Simulation summary

According to ωB97M-V//r2SCAN+rVV10, the reaction [C11H19O2]* + Ru(tmm)(CO)3 → [C11H19O2]Ru(tmm)(CO)2* + CO (Ru(tmm)(CO)3 = tricarbonyl(trimethylenemethane)ruthenium) at a full inhibitor layer of 2,2,6,6-tetramethyl-3,5-heptanedione (enol) (bound by Hthd + OH* → C11H19O2* + H2O; 1.4 per nm²), less one molecule per cell, on amorphous SiO2 with 4.1 OH per nm² (1.45 nm² cell) (remark: not checked against measurements; from a constrained structure, not a true saddle; one patch of a glass that a learned potential made; the slab has a lower form) has an ETS − E(separated reactants) of 3.36 eV and an activation energy Ea referenced to the adsorbed state of 4.24 eV.